Simulation summary

When the reaction Si-C + CH3OH → Si-OCH3 + H-C of one molecule with one Si-C bond in hydrogenated amorphous silicon carbonitride (SiCN:H) with 39% H (modelled as Si36N22C28H54) (at one 1.89 Å bond picked as typical, with the attacked Si bonded to 3 N and 1 C, and the leaving C to 2 H and 2 Si at angles of 107°, 110° and 115° to the bond) is calculated with r2SCAN+rVV10 (remark: not checked against measurements; the glass is a bond-switching model), the energy of the molecular precursor state relative to the gas-phase molecule plus the empty glass is -0.62 eV.
We ran r2SCAN+rVV10 on the reaction Si-O + H2O → Si-OH + H-O of one molecule with one Si-O bond in ordinary-density a-SiO2 constructed with a bond-switching algorithm (breaking one 1.62 Å bond, chosen for its low saddle-point energy, between an attacked Si with 4 O ligands and a leaving O linking 2 Si at an angle of 122°) (remark: not checked against measurements; the glass is a bond-switching model) and found that its energy of the molecular precursor state relative to the gas-phase molecule plus the empty glass is -0.61 eV.
We ran PBE0-D3(BJ) on r2SCAN+rVV10 geometries on the reaction Si-O + H2O → Si-OH + H-O of one molecule with one Si-O bond in amorphous MgSiO3 (at one 1.61 Å bond picked as typical, with the attacked Si bonded to 4 O, and the leaving O to 1 Si and 3 Mg at angles of 82°, 99° and 113° to the bond) (remark: not checked against measurements; a learned potential made the glass; other bonds change too; the search is unsure in glasses with a metal) and found that its energy of the molecular precursor state relative to the gas-phase molecule plus the empty glass is 0.07 eV.
We ran r2SCAN on r2SCAN+rVV10 geometries on the reaction Si-O + H2O → Si-OH + H-O of one molecule with one Si-O bond in borosilicate glass with four B to 15 Si (modelled as Si30B8O72) (at one 1.63 Å bond picked as typical, with the attacked Si bonded to 4 O, and the leaving O to 2 Si at an angle of 140° to the bond) (remark: not checked against measurements; the glass is a bond-switching model) and found that its energy of the molecular precursor state relative to the gas-phase molecule plus the empty glass is -0.33 eV.
We ran PBE0-D3(BJ) on r2SCAN+rVV10 geometries on the reaction Al-O + H2O → Al-OH + H-O of one molecule with one Al-O bond in Al2O3 with an amorphous structure (single 1.72 Å bond picked for low TS energy, attacked Al 4-fold coordinated by O, leaving O 3-fold coordinated by Al with its other bonds at 127° and 148° to this one) (remark: not checked against measurements; a learned potential made the glass; other bonds change too; the search is unsure in glasses with a metal; includes a lasting rearrangement of the glass) and found that its energy of the molecular precursor state relative to the gas-phase molecule plus the empty glass is -0.85 eV.
When the reaction Si-O + H2O → Si-OH + H-O of one molecule with one Si-O bond in F-doped silicon oxide (SiOF) with 7 at.% F (amorphous Si36F8O68 model) (one typical bond, r = 1.62 Å, θ(Si–O–Si) = 150°, nearest neighbors of attacked Si: 4 O, of leaving O: 2 Si) is calculated with r2SCAN+rVV10 (remark: not checked against measurements; the glass is a bond-switching model), the energy of the molecular precursor state relative to the gas-phase molecule plus the empty glass is -0.50 eV.
When the reaction Si-CH3 + HF → Si-F + CH4 of one molecule with one Si-CH3 bond in OSG (SiCOH) with one methyl group per three Si atoms (modeled as Si30C10O55H30) (at a typical Si–C linkage of 1.83 Å, target Si bonded to 3 O and 1 C, leaving C to 3 H and 1 Si, with Si–C–X angles of 110°, 111° and 112°) is calculated with rev-vdW-DF2 on r2SCAN+rVV10 geometries (remark: not checked against measurements; the glass is a bond-switching model), the energy of the molecular precursor state relative to the gas-phase molecule plus the empty glass is -0.42 eV.
We ran PBE0-D3(BJ) on r2SCAN+rVV10 geometries on the reaction Si-N + CH3OH → Si-OCH3 + H-N of one molecule with one Si-N bond in amorphous SiN:H network in which H makes up 20% of the atoms (Si44N62H26 cell) (at one representative 1.76 Å Si–N bond, attacked Si coordinated by 4 N, leaving N by 1 H and 2 Si at 103° and 121° to that bond) (remark: not checked against measurements; the glass is a bond-switching model; other bonds change too) and found that its energy of the molecular precursor state relative to the gas-phase molecule plus the empty glass is 0.75 eV.
We ran PBE0-D3(BJ) on r2SCAN+rVV10 geometries on the reaction Si-O + H2 → Si-H + H-O of one molecule with one Si-O bond in Si2N2O with an amorphous structure (for one representative 1.64 Å Si–O bond, attacked Si coordinated by 1 O and 3 N, leaving O by 2 Si, Si–O–Si angle 157°) (remark: not checked against measurements; a learned potential made the glass) and found that its energy of the molecular precursor state relative to the gas-phase molecule plus the empty glass is 0.01 eV.
We ran r2SCAN+rVV10 on the reaction Si-N + H2 → Si-H + H-N of one molecule with one Si-N bond in amorphous SiOCN containing 11 atomic percent hydrogen (modeled as Si40O40N18C10H14) (at one 1.73 Å bond chosen for a low-energy saddle point, where the attacked Si has 2 O, 1 N and 1 C neighbours and the leaving N has 3 Si, its other bonds lying at 107° and 135° to this one) (remark: not checked against measurements; the glass is a bond-switching model) and found that its energy of the molecular precursor state relative to the gas-phase molecule plus the empty glass is -0.12 eV.
When the reaction Ti-O + H2O → Ti-OH + H-O of one molecule with one Ti-O bond in TiO2 with an amorphous structure (attack at the Ti of one TiO6 unit, 1.92 Å bond taken as typical, leaving O shared by 3 Ti at 97° and 155° to this bond) is calculated with r2SCAN+rVV10 (remark: not checked against measurements; a learned potential made the glass; other bonds change too; the search is unsure in glasses with a metal), the energy of the molecular precursor state relative to the gas-phase molecule plus the empty glass is 0.33 eV.
When the reaction Ta-O + HF → Ta-F + H-O of one molecule with one Ta-O bond in Ta2O5 with an amorphous structure (attack at the Ta of one TaO6 unit, 2.07 Å bond taken as typical, leaving O shared by 3 Ta at 106° and 106° to this bond) is calculated with r2SCAN on r2SCAN+rVV10 geometries (remark: not checked against measurements; a learned potential made the glass; the search is unsure in glasses with a metal), the energy of the molecular precursor state relative to the gas-phase molecule plus the empty glass is -0.08 eV.
When the reaction Al-N + NH3 → Al-NH2 + H-N of one molecule with one Al-N bond in AlN with an amorphous structure (one typical reaction site, bond length 1.84 Å, first shell of the attacked Al: 4 N, of the leaving N: 4 Al at 85°, 126° and 129° to the bond) is calculated with r2SCAN+rVV10 (remark: not checked against measurements; a learned potential made the glass; other bonds change too; the search is unsure in glasses with a metal; includes a lasting rearrangement of the glass), the energy of the molecular precursor state relative to the gas-phase molecule plus the empty glass is 2.24 eV.
We ran PBE0-D3(BJ) on r2SCAN+rVV10 geometries on the reaction Si-C + HF → Si-F + H-C of one molecule with one Si-C bond in hydrogenated amorphous silicon carbonitride (SiCN:H) with 21% H (modelled as Si46N32C26H28) (at one 1.91 Å bond picked for a low product, with the attacked Si bonded to 2 N and 2 C, and the leaving C to 1 H and 3 Si at angles of 84°, 114° and 122° to the bond) (remark: not checked against measurements; the glass is a bond-switching model; this glass's gap and easiest reactions may be those of defects) and found that its energy of the molecular precursor state relative to the gas-phase molecule plus the empty glass is -0.58 eV.
We ran PBE0-D3(BJ) on r2SCAN+rVV10 geometries on the reaction Si-O + HCl → Si-Cl + H-O of one molecule with one Si-O bond in amorphous silicon oxycarbide with 9% C and no H (modelled as Si42C10O64) (at one 1.68 Å bond picked for a low product, with the attacked Si bonded to 3 O and 1 C, and the leaving O to 2 Si at an angle of 125° to the bond) (remark: not checked against measurements; the glass is a bond-switching model) and found that its energy of the molecular precursor state relative to the gas-phase molecule plus the empty glass is -0.48 eV.
We ran r2SCAN+rVV10 on the reaction Si-Si + HCl → Si-Cl + H-Si of one molecule with one Si-Si bond in hydrogenated amorphous SiC with 42 atomic percent hydrogen (simulated as Si40C44H60) (Si–Si scission at a site chosen as representative, 2.4 Å bond, target Si bound to 1 H, 1 C and 2 Si, leaving-group Si to 3 C and 1 Si at 89°, 111° and 119° to the cleaved bond) (remark: not checked against measurements; the glass is a bond-switching model) and found that its energy of the molecular precursor state relative to the gas-phase molecule plus the empty glass is -0.20 eV.
We ran r2SCAN+rVV10 on the reaction As-Se + H2O → As-OH + H-Se of one molecule with one As-Se bond in As2Se3 with an amorphous structure (one typical bond, r = 2.5 Å, θ(As–Se–As) = 88°, nearest neighbors of attacked As: 3 Se, of leaving Se: 2 As) (remark: not checked against measurements; a learned potential made the glass) and found that its energy of the molecular precursor state relative to the gas-phase molecule plus the empty glass is 0.05 eV.
When the reaction Si-N + NH3 → Si-NH2 + H-N of one molecule with one Si-N bond in Si4O5N2 with an amorphous structure (for a single 1.81 Å bond selected for its low transition-state energy, attacked Si coordinated by 2 O and 2 N, leaving N by 3 Si at 86° and 150° to that bond) is calculated with rev-vdW-DF2 on r2SCAN+rVV10 geometries (remark: not checked against measurements; a learned potential made the glass; other bonds change too), the energy of the molecular precursor state relative to the gas-phase molecule plus the empty glass is -0.93 eV.
When the reaction Si-O + NH3 → Si-NH2 + H-O of one molecule with one Si-O bond in organosilicate glass (SiCOH) with CH2 as a quarter of its bridges (modelled as Si32C16O48H32) (at one 1.62 Å bond picked for a low product, with the attacked Si bonded to 4 O, and the leaving O to 2 Si at an angle of 131° to the bond) is calculated with r2SCAN on r2SCAN+rVV10 geometries (remark: not checked against measurements; the glass is a bond-switching model), the energy of the molecular precursor state relative to the gas-phase molecule plus the empty glass is -0.27 eV.
We ran rev-vdW-DF2 on r2SCAN+rVV10 geometries on the reaction Si-Si + H2O → Si-OH + H-Si of one molecule with one Si-Si bond in hydrogenated amorphous silicon, with 10% H (modelled as H12Si108) (at one 2.45 Å bond picked for a low transition state, with the attacked Si bonded to 1 H and 3 Si, and the leaving Si to 4 Si at angles of 109°, 119° and 122° to the bond) (remark: not checked against measurements; a learned potential made the glass; some cells of the glass have a lower form) and found that its energy of the molecular precursor state relative to the gas-phase molecule plus the empty glass is -0.48 eV.
We ran rev-vdW-DF2 on r2SCAN+rVV10 geometries on the reaction Si-CH3 + HBr → Si-Br + CH4 of one molecule with one Si-CH3 bond in organosilicate glass (SiCOH) with two methyl groups to three Si (modelled as Si27C18O45H54) (at one 1.85 Å bond picked for a low product, with the attacked Si bonded to 3 O and 1 C, and the leaving C to 3 H and 1 Si at angles of 111°, 111° and 111° to the bond) (remark: not checked against measurements; the glass is a bond-switching model) and found that its energy of the molecular precursor state relative to the gas-phase molecule plus the empty glass is -0.08 eV.
We ran r2SCAN+rVV10 on the reaction La-O + H2O → La-OH + H-O of one molecule with one La-O bond in amorphous LaAlO3 (at one 2.5 Å bond picked as typical, with the attacked La bonded to 8 O, and the leaving O to 1 Al and 3 La at angles of 92°, 98° and 104° to the bond) (remark: not checked against measurements; a learned potential made the glass; other bonds change too; the search is unsure in glasses with a metal) and found that its energy of the molecular precursor state relative to the gas-phase molecule plus the empty glass is -0.62 eV.
We ran PBE0-D3(BJ) on r2SCAN+rVV10 geometries on the reaction Si-C + H2 → Si-H + H-C of one molecule with one Si-C bond in amorphous SiBCN containing 8 atomic percent hydrogen (modeled as Si28B24N54C8H10) (one bond picked for low TS energy, r = 1.82 Å, attacked Si coordination: 3 N + 1 C, leaving C coordination: 1 B + 2 Si (106°, 133° to the bond)) (remark: not checked against measurements; the glass is a bond-switching model; other bonds change too; this glass's gap and easiest reactions may be those of defects; counted from a lower form of the glass) and found that its energy of the molecular precursor state relative to the gas-phase molecule plus the empty glass is -0.21 eV.
We ran rev-vdW-DF2 on r2SCAN+rVV10 geometries on the reaction B-O + H2 → B-H + H-O of one molecule with one B-O bond in Si28B6P4O75 model of BPSG with three B and two P for every 14 Si (for cleavage of one typical 1.35 Å bond between the B under attack (bound to 3 O) and the departing O (bound to 1 B and 1 Si, bond angle 142°)) (remark: not checked against measurements; the glass is a bond-switching model) and found that its energy of the molecular precursor state relative to the gas-phase molecule plus the empty glass is -0.11 eV.